Task: estimate the r2SCAN+rVV10 with HSE06 band edges result for a tetragonal Hf3Te2(001)/monoclinic V2O5(001) Schottky contact (remark: this method failed a lab check: a barrier's change between two metals on one substrate).
Answer: electron barrier 0.34 eV and hole barrier 2.49 eV

Q: What does r2SCAN+rVV10 with HSE06 band edges give for a rhombohedral Sb(0001)/orthorhombic BaSiN2(010) Schottky contact (remark: this method failed a lab check: a barrier's change between two metals on one substrate)?
A: The electron barrier is 3.66 eV and the hole barrier is 0.47 eV.

Task: estimate the r2SCAN with HSE06 band edges result for Ge(001) contacted by RuO2 (remark: this method failed its lab check).
Answer: electron barrier 0.24 eV and hole barrier 0.41 eV

Q: What does r2SCAN with HSE06 band edges give for ZnO(0001) contacted by ZrCo (remark: this method failed its lab check)?
A: The electron barrier is -0.77 eV and the hole barrier is 3.27 eV.

Task: estimate the r2SCAN+rVV10 with HSE06 band edges result for Pd(111) bonded to wurtzite-type AlN(10−10).
Answer: electron barrier 3.54 eV

Task: estimate the r2SCAN with HSE06 band edges result for InAlAs2(001) contacted by LaSi2 (remark: this method failed a lab check: a barrier's change between two contacts on one III–V crystal; this method failed a lab check: a barrier's change between two nitrides or other such compounds on Si or Ge).
Answer: electron barrier 0.32 eV and hole barrier 1.04 eV

Q: What does r2SCAN+rVV10 with HSE06 band edges give for a tetragonal FePt(101)/monoclinic ZnSiO3(100) Schottky contact (remark: this method failed a lab check: a barrier's change between two metals on one substrate)?
A: The electron barrier is 1.91 eV and the hole barrier is 3.64 eV.

Task: estimate the r2SCAN+rVV10 with HSE06 band edges result for a fcc Rh(111)/orthorhombic BaZnOS(010) Schottky contact (remark: this method failed a lab check: a barrier's change between two metals on one substrate).
Answer: electron barrier 0.88 eV and hole barrier 2.50 eV

Q: What does r2SCAN+rVV10 with HSE06 band edges give for 1L SnSe/Co(0001) (remark: the sheet didn't stay whole; this method failed a lab check: a barrier's change between two contacts, against spectra)?
A: The electron barrier is 0.702 eV and the hole barrier is 0.843 eV.

Task: estimate the HSE06 hybrid DFT result for (110)-oriented WSi2 contact on (111)-oriented silicon, with gallium substituted for silicon at the interface (sheet concentration of 1.95×10¹⁴ atoms/cm²) (remark: a nearly equal site gives another shift; an idealized interface; the same calculation in r2SCAN failed its lab check).
Answer: electron barrier 0.79 eV and hole barrier 0.37 eV

Q: What does r2SCAN with hybrid band edges give for a-Lu0.9Si0.1O1.55 on a 4H-SiC substrate (remark: a learned potential made the glass; this method failed a lab check: barrier for electrons)?
A: The electron barrier is 0.526 eV.

Q: What does r2SCAN with HSE06 band edges give for α-Ga2O3(11-20) contacted by ZrIr2 (remark: this method failed its lab check)?
A: The electron barrier is 0.61 eV and the hole barrier is 4.01 eV.